r2SCAN + SOC gives magnesium boron nitride (P4/mmm) a magnitude of the valence-band spin splitting of 0.00 meV, a linear-in-k valence-band spin-splitting parameter of 0.00 eV Å, a spin splitting of the conduction band of 0.00 meV and a k-linear conduction-band spin-splitting coefficient of 0.00 eV Å.

r2SCAN + SOC predicts that Y2Si4CN6 (P2_1/c) has a magnitude of the valence-band spin splitting of 0.00 meV, a linear-in-k valence-band spin-splitting parameter of 0.00 eV Å, a spin splitting of the conduction band of 0.00 meV and a k-linear conduction-band spin-splitting coefficient of 0.00 eV Å.

r2SCAN + SOC predicts that Cs4HSeBr (I4mm) has a magnitude of the valence-band spin splitting of 0.00 meV and a spin splitting of the conduction band of 0.00 meV.

r2SCAN + SOC gives cesium nonachlorodithallate(III) (R-3c) a magnitude of the valence-band spin splitting of 0.00 meV, a linear-in-k valence-band spin-splitting parameter of 0.00 eV Å, a spin splitting of the conduction band of 0.00 meV and a k-linear conduction-band spin-splitting coefficient of 0.00 eV Å.

r2SCAN + SOC predicts that GaSeCl (Pnnm) has a magnitude of the valence-band spin splitting of 0.00 meV, a linear-in-k valence-band spin-splitting parameter of 0.00 eV Å, a spin splitting of the conduction band of 0.00 meV and a k-linear conduction-band spin-splitting coefficient of 0.00 eV Å.

r2SCAN + SOC predicts that ordered Cs0.8Rb0.2H (R-3m) has a magnitude of the valence-band spin splitting of 0.00 meV, a linear-in-k valence-band spin-splitting parameter of 0.00 eV Å, a spin splitting of the conduction band of 0.00 meV and a k-linear conduction-band spin-splitting coefficient of 0.00 eV Å.

r2SCAN + SOC predicts that KAuBrCl2 (C2/m) has a magnitude of the valence-band spin splitting of 0.00 meV, a linear-in-k valence-band spin-splitting parameter of 0.00 eV Å, a spin splitting of the conduction band of 0.00 meV and a k-linear conduction-band spin-splitting coefficient of 0.00 eV Å.

r2SCAN + SOC gives RbZrCl5 (C2/c) a magnitude of the valence-band spin splitting of 0.00 meV, a linear-in-k valence-band spin-splitting parameter of 0.00 eV Å, a spin splitting of the conduction band of 0.00 meV and a k-linear conduction-band spin-splitting coefficient of 0.00 eV Å.

r2SCAN + SOC predicts that NaAgPb2Br6 (R3) has a magnitude of the valence-band spin splitting of 56 meV, a spin splitting of the conduction band of 210 meV and a k-linear conduction-band spin-splitting coefficient of 1.0 eV Å.

r2SCAN + SOC predicts that Ag2HgSF2 (Cmcm) has a magnitude of the valence-band spin splitting of 0.00 meV, a linear-in-k valence-band spin-splitting parameter of 0.00 eV Å, a spin splitting of the conduction band of 0.00 meV and a k-linear conduction-band spin-splitting coefficient of 0.00 eV Å.

r2SCAN + SOC predicts that C16H14CdN2O6 (C2/c) has a magnitude of the valence-band spin splitting of 0.00 meV, a linear-in-k valence-band spin-splitting parameter of 0.00 eV Å, a spin splitting of the conduction band of 0.00 meV and a k-linear conduction-band spin-splitting coefficient of 0.00 eV Å.

r2SCAN + SOC gives Tl2PtBr4Cl2 (C2/m) a magnitude of the valence-band spin splitting of 0.00 meV, a linear-in-k valence-band spin-splitting parameter of 0.00 eV Å, a spin splitting of the conduction band of 0.00 meV and a k-linear conduction-band spin-splitting coefficient of 0.00 eV Å.

r2SCAN + SOC predicts that K3La2BiS6 (C2/m) has a magnitude of the valence-band spin splitting of 0.00 meV, a linear-in-k valence-band spin-splitting parameter of 0.00 eV Å, a spin splitting of the conduction band of 0.00 meV and a k-linear conduction-band spin-splitting coefficient of 0.00 eV Å.

r2SCAN + SOC predicts that Ac(OH)2Cl (Pnma) has a magnitude of the valence-band spin splitting of 0.00 meV, a linear-in-k valence-band spin-splitting parameter of 0.00 eV Å, a spin splitting of the conduction band of 0.00 meV and a k-linear conduction-band spin-splitting coefficient of 0.00 eV Å.

r2SCAN + SOC gives ZnF2 (Pbcn) a magnitude of the valence-band spin splitting of 0.00 meV, a linear-in-k valence-band spin-splitting parameter of 0.00 eV Å, a spin splitting of the conduction band of 0.00 meV and a k-linear conduction-band spin-splitting coefficient of 0.00 eV Å.

r2SCAN + SOC gives NaScB2O5 (P21/c) a magnitude of the valence-band spin splitting of 0.00 meV, a linear-in-k valence-band spin-splitting parameter of 0.00 eV Å, a spin splitting of the conduction band of 0.00 meV and a k-linear conduction-band spin-splitting coefficient of 0.00 eV Å.

r2SCAN + SOC predicts that sodalite-type Sr4Al6WO16 (I-43m) has a magnitude of the valence-band spin splitting of 0.00 meV and a spin splitting of the conduction band of 0.00 meV.

r2SCAN + SOC predicts that IrSbSe4 (C2/m) has a magnitude of the valence-band spin splitting of 0.00 meV, a linear-in-k valence-band spin-splitting parameter of 0.00 eV Å, a spin splitting of the conduction band of 0.00 meV and a k-linear conduction-band spin-splitting coefficient of 0.00 eV Å.

r2SCAN + SOC predicts that BaPb2Br6 (P-31m) has a magnitude of the valence-band spin splitting of 0.00 meV, a linear-in-k valence-band spin-splitting parameter of 0.00 eV Å, a spin splitting of the conduction band of 0.00 meV and a k-linear conduction-band spin-splitting coefficient of 0.00 eV Å.

r2SCAN + SOC gives C10H14O (Cmc2_1) a magnitude of the valence-band spin splitting of 0.00 meV and a spin splitting of the conduction band of 0.00 meV.

r2SCAN + SOC predicts that Tl3Cu3Ta2S8 (C2) has a magnitude of the valence-band spin splitting of 0.00 meV, a spin splitting of the conduction band of 50 meV and a k-linear conduction-band spin-splitting coefficient of 0.59 eV Å.

r2SCAN + SOC predicts that C11H11CdNO5 (P-1) has a magnitude of the valence-band spin splitting of 0.00 meV, a linear-in-k valence-band spin-splitting parameter of 0.00 eV Å, a spin splitting of the conduction band of 0.00 meV and a k-linear conduction-band spin-splitting coefficient of 0.00 eV Å.

r2SCAN + SOC gives AuSbOSe (P2_1) a magnitude of the valence-band spin splitting of 21 meV, a linear-in-k valence-band spin-splitting parameter of 0.24 eV Å, a spin splitting of the conduction band of 24 meV and a k-linear conduction-band spin-splitting coefficient of 0.19 eV Å.

r2SCAN + SOC predicts that SrHgTc2O8 (P-3m1) has a magnitude of the valence-band spin splitting of 0.00 meV, a linear-in-k valence-band spin-splitting parameter of 0.00 eV Å, a spin splitting of the conduction band of 0.00 meV and a k-linear conduction-band spin-splitting coefficient of 0.00 eV Å.